Formula & Space group & Case & Method & Band gap of the bands used, in HSE06 with spin-orbit coupling [eV] \\
\hline
orthorhombic ordered Mg$_{0.25}$Cd$_{0.75}$Sb$_2$ & C222 & temperature: 300, bands: hse06, carriers: holes, doping: 19 & r2SCAN's bands fitted to HSE06's (with spin-orbit coupling) & 0.62 \\
monoclinic gallium(III) telluride & Cc & temperature: 600, bands: hse06, carriers: holes, doping: 19 & r2SCAN's bands fitted to HSE06's (with spin-orbit coupling) & 1.15 \\
tetragonal Ba$_4$Bi$_2$Te & I-42d & temperature: 600, bands: hse06, carriers: electrons, doping: 19 & r2SCAN's bands fitted to HSE06's (with spin-orbit coupling) & 0.95 \\
tetragonal Ag$_2$BeGeTe$_4$ & I-4 & temperature: 300, bands: hse06, carriers: electrons, doping: 19 & r2SCAN's bands fitted to HSE06's (with spin-orbit coupling) & 0.95 \\
MgSb2O4 & P42/mbc & temperature: 900, bands: hse06, carriers: electrons, doping: 19 & r2SCAN's bands fitted to HSE06's (with spin-orbit coupling) & 3.40 \\
rhombohedral ordered Sn$_{0.5}$Ge$_{0.5}$Te & R3m & - & r2SCAN's bands fitted to HSE06's (with spin-orbit coupling) & 0.38 \\
orthorhombic SiAsTe & Pnna & temperature: 600, bands: hse06, carriers: electrons, doping: 19 & r2SCAN's bands fitted to HSE06's (with spin-orbit coupling) & 1.56 \\
monoclinic ordered AgInTe$_{1.5}$Se$_{0.5}$ & C2 & - & r2SCAN's bands fitted to HSE06's (with spin-orbit coupling) & 0.79 \\
tetragonal Ag$_2$ZnGeTe$_4$ & I-4 & temperature: 300, bands: hse06, carriers: electrons, doping: 19 & r2SCAN's bands fitted to HSE06's (with spin-orbit coupling) & 0.86 \\
cinnabar mercury telluride & - & temperature: 300, bands: hse06, carriers: electrons, doping: 19 & r2SCAN's bands fitted to HSE06's (with spin-orbit coupling) & 0.91 \\
LuCu2InTe4 & I-4 & temperature: 600, bands: hse06, carriers: holes, doping: 19 & r2SCAN's bands fitted to HSE06's (with spin-orbit coupling) & 1.49 \\
tetragonal ordered Hg$_{0.5}$Zn$_{0.5}$Te & I-42d & temperature: 600, bands: hse06, carriers: holes, doping: 19 & r2SCAN's bands fitted to HSE06's (with spin-orbit coupling) & 0.72 \\